| Compound | Symmetry | System | Theory | Lowest optical phonon at the zone centre (negative if imaginary) [cm⁻¹] |
|---|---|---|---|---|
| NaTl-type AlLi | - | (111) biaxial strain, ε∥ = +2%, ε⊥ = 0 | MACE-MPA-0 (machine-learned potential) | 232.7 |
| BaSi | Cmcm | under 1 GPa pressure | DFT (PBEsol) | 75.98 |